Q: What does HSE06 on r2SCAN+rVV10 geometries give for planar-constrained layered-hexagonal ZnO:Se (Se on 4.17% of anion sites) (stress-free, Zn48O46Se2 cell) (remark: not checked against measurements)?
A: The energy relative to the wurtzite phase is 165.9 meV per formula unit.

Task: estimate the DFT (LDA) result for rs-GaN with 12.5 cation% Li and 25 cation% Hf (stress-free, one quasi-random Ga30Hf12Li6N48 cell) (remark: the same calculation in r2SCAN+rVV10 missed its lab check).
Answer: energy relative to the wurtzite phase 246.6 meV per formula unit

Task: estimate the DFT (LDA) result for layered hexagonal (held flat) Al0.75Sc0.25N with Ca on 2.08% of the cation sites and O on 2.08% of the anion sites (stress-free, one quasi-random Al35Sc12CaN47O cell) (remark: not checked against measurements).
Answer: energy relative to the wurtzite phase 74.3 meV per formula unit

Q: What does DFT-PBEsol give for lithium and tantalum co-doped AlN, hexagonal BN-like polymorph with planarity enforced, 12.5% and 12.5% of cation sites respectively (stress-free, one quasi-random Al36Li6Ta6N48 cell) (remark: not checked against measurements)?
A: The energy relative to the wurtzite phase is 18.4 meV per formula unit.

Task: estimate the r2SCAN+rVV10 result for magnesium and germanium co-doped GaN, hexagonal BN-like polymorph with planarity enforced, 25% and 25% of cation sites respectively (stress-free, one quasi-random Ga24Mg12Ge12N48 cell) (remark: not checked against measurements).
Answer: energy relative to the wurtzite phase 377.1 meV per formula unit

Q: What does DFT-PBEsol give for Na/Ga co-doped zinc-blende ZnO (4.17% Na and 4.17% Ga, as fractions of cation sites) (stress-free, one quasi-random Zn44Na2Ga2O48 cell) (remark: not checked against measurements)?
A: The energy relative to the wurtzite phase is 23.7 meV per formula unit.

Task: estimate the r2SCAN+rVV10 result for magnesium-substituted bulk GaN in the graphite-like hexagonal phase (sheets held planar, 18.8% of cations substituted, compensated by removing 6.25% of the nitrogen) (stress-free, one quasi-random Ga39Mg9N45 cell) (remark: not checked against measurements; a structure wasn't relaxed in its final electronic state; a structure has almost no gap, so the k-mesh may be too coarse).
Answer: energy relative to the wurtzite phase 318.1 meV per formula unit

Q: What does DFT-PBEsol give for calcium and tin co-doped GaN, hexagonal BN-like polymorph with planarity enforced, 25% and 25% of cation sites respectively (stress-free, one quasi-random Ga24Ca12Sn12N48 cell) (remark: not checked against measurements)?
A: The energy relative to the wurtzite phase is 212.9 meV per formula unit.

Task: estimate the r2SCAN+rVV10 result for layered hexagonal (held flat) AlN with In on 4.17% of the cation sites and Y on 4.17% of the cation sites (stress-free, one quasi-random Al44In2Y2N48 cell) (remark: not checked against measurements).
Answer: energy relative to the wurtzite phase 239.1 meV per formula unit

Q: What does r2SCAN+rVV10 give for rs-AlN with 8.33 cation% Be and 8.33 cation% Ge (stress-free, one quasi-random Al40Be4Ge4N48 cell) (remark: this method missed its lab check)?
A: The energy relative to the wurtzite phase is 388.7 meV per formula unit.

Q: What does HSE06 on r2SCAN+rVV10 geometries give for Sr/Hf co-doped zinc-blende GaN (12.5% Sr and 12.5% Hf, as fractions of cation sites) (stress-free, one quasi-random Ga36Sr6Hf6N48 cell) (remark: not checked against measurements; sensitive to the k-mesh or electronic state)?
A: The energy relative to the wurtzite phase is 46.2 meV per formula unit.

Q: What does r2SCAN+rVV10 give for Ti-doped rocksalt ZnO with Ti on 4.17% of cation sites and charge-compensating cation vacancies on 4.17% (stress-free, one quasi-random Zn44Ti2O48 cell) (remark: this method missed its lab check)?
A: The energy relative to the wurtzite phase is 90.8 meV per formula unit.

Q: What does HSE06 on r2SCAN+rVV10 geometries give for Li/P co-doped zinc-blende AlN (12.5% Li and 12.5% P, as fractions of cation sites) (stress-free, one quasi-random Al36Li6P6N48 cell) (remark: not checked against measurements)?
A: The energy relative to the wurtzite phase is -87.3 meV per formula unit.

Q: What does DFT (LDA) give for Sr/Sn co-doped zinc-blende GaN (12.5% Sr and 12.5% Sn, as fractions of cation sites) (stress-free, one quasi-random Ga36Sr6Sn6N48 cell) (remark: not checked against measurements)?
A: The energy relative to the wurtzite phase is 16.8 meV per formula unit.

Task: estimate the DFT (LDA) result for rs-AlN with 4.17 cation% Li and 4.17 cation% Ta (stress-free, one quasi-random Al44Li2Ta2N48 cell) (remark: the same calculation in r2SCAN+rVV10 missed its lab check).
Answer: energy relative to the wurtzite phase 136.0 meV per formula unit

Q: What does DFT-PBEsol give for Mg/Hf co-doped zinc-blende Al0.67Sc0.33N (4.17% Mg and 4.17% Hf, as fractions of cation sites) (stress-free, one quasi-random Al28Sc16Hf2Mg2N48 cell) (remark: not checked against measurements)?
A: The energy relative to the wurtzite phase is 116.7 meV per formula unit.

Q: What does HSE06 on r2SCAN+rVV10 geometries give for Ca/Ge co-doped zinc-blende AlN (25% Ca and 25% Ge, as fractions of cation sites) (stress-free, one quasi-random Al24Ca12Ge12N48 cell) (remark: not checked against measurements)?
A: The energy relative to the wurtzite phase is 101.7 meV per formula unit.

Q: What does r2SCAN+rVV10 give for rs-GaN with 12.5 cation% Be and 12.5 cation% Hf (stress-free, one quasi-random Ga36Be6Hf6N48 cell) (remark: this method missed its lab check)?
A: The energy relative to the wurtzite phase is 617.2 meV per formula unit.

Q: What does r2SCAN+rVV10 give for rock salt GaN with Be on 16.7% of the cation sites and Zr on 16.7% of the cation sites (stress-free, one quasi-random Ga32Be8Zr8N48 cell) (remark: this method missed its lab check)?
A: The energy relative to the wurtzite phase is 553.0 meV per formula unit.

Q: What does r2SCAN+rVV10 give for cubic (zinc blende) Al0.67Sc0.33N with 8.33% cation substitution by Hf and 8.33% anion substitution by C (stress-free, one quasi-random Al28Sc16Hf4C4N44 cell) (remark: not checked against measurements)?
A: The energy relative to the wurtzite phase is 147.1 meV per formula unit.

Q: What does HSE06 on r2SCAN+rVV10 geometries give for layered hexagonal (held flat) Al0.75Sc0.25N with Zn on 2.08% of the cation sites and Zr on 2.08% of the cation sites (stress-free, one quasi-random Al34Sc12ZrZnN48 cell) (remark: not checked against measurements)?
A: The energy relative to the wurtzite phase is 109.3 meV per formula unit.

Q: What does DFT (LDA) give for beryllium and tin co-doped GaN, hexagonal BN-like polymorph with planarity enforced, 8.33% and 8.33% of cation sites respectively (stress-free, one quasi-random Ga40Be4Sn4N48 cell) (remark: not checked against measurements)?
A: The energy relative to the wurtzite phase is 426.2 meV per formula unit.

Q: What does HSE06 on r2SCAN+rVV10 geometries give for rock salt AlN with Mg on 25% of the cation sites and V on 12.5% of the cation sites (stress-free, one quasi-random Al30Mg12V6N48 cell) (remark: the same calculation in r2SCAN+rVV10 missed its lab check)?
A: The energy relative to the wurtzite phase is 141.9 meV per formula unit.

Task: estimate the r2SCAN+rVV10 result for AlN:Ca,O (rock salt, Ca cation fraction 2.08%, O anion fraction 2.08%) (stress-free, one quasi-random Al47CaN47O cell) (remark: this method missed its lab check).
Answer: energy relative to the wurtzite phase 310.7 meV per formula unit

Task: estimate the DFT (LDA) result for rs-Al0.67Sc0.33N with 4.17 cation% Zn and 4.17 cation% Si (stress-free, one quasi-random Al28Sc16Si2Zn2N48 cell) (remark: the same calculation in r2SCAN+rVV10 missed its lab check).
Answer: energy relative to the wurtzite phase 44.9 meV per formula unit

Q: What does r2SCAN+rVV10 give for rs-AlN with 4.17 cation% Zn and 4.17 cation% Sn (stress-free, one quasi-random Al44Zn2Sn2N48 cell) (remark: this method missed its lab check)?
A: The energy relative to the wurtzite phase is 360.7 meV per formula unit.

Q: What does r2SCAN+rVV10 give for Li/Si co-doped zinc-blende GaN (8.33% Li and 16.7% Si, as fractions of cation sites) (stress-free, one quasi-random Ga36Si8Li4N48 cell) (remark: not checked against measurements)?
A: The energy relative to the wurtzite phase is 53.7 meV per formula unit.

Q: What does r2SCAN+rVV10 give for La-doped rocksalt ZnO with La on 8.33% of cation sites and charge-compensating cation vacancies on 4.17% (stress-free, one quasi-random Zn42La4O48 cell) (remark: this method missed its lab check)?
A: The energy relative to the wurtzite phase is 127.4 meV per formula unit.

Task: estimate the r2SCAN+rVV10 result for layered hexagonal (held flat) ZnO with Na on 8.33% of the cation sites and Ga on 8.33% of the cation sites (stress-free, one quasi-random Zn40Na4Ga4O48 cell) (remark: not checked against measurements).
Answer: energy relative to the wurtzite phase 66.7 meV per formula unit

Task: estimate the HSE06 on r2SCAN+rVV10 geometries result for zinc and hafnium co-doped Al0.67Sc0.33N, hexagonal BN-like polymorph with planarity enforced, 8.33% and 8.33% of cation sites respectively (stress-free, one quasi-random Al24Sc16Hf4Zn4N48 cell) (remark: not checked against measurements).
Answer: energy relative to the wurtzite phase 44.7 meV per formula unit

Task: estimate the r2SCAN+rVV10 result for layered hexagonal (held flat) GaN with Sr on 16.7% of the cation sites and Ge on 16.7% of the cation sites (stress-free, one quasi-random Ga32Sr8Ge8N48 cell) (remark: not checked against measurements).
Answer: energy relative to the wurtzite phase 442.6 meV per formula unit

Q: What does DFT (LDA) give for layered hexagonal Al0.75Sc0.25N (layers constrained to be planar) co-doped with 4.17% Hf on the cation sublattice and 4.17% C on the anion sublattice (stress-free, one quasi-random Al34Sc12Hf2C2N46 cell) (remark: not checked against measurements)?
A: The energy relative to the wurtzite phase is 60.3 meV per formula unit.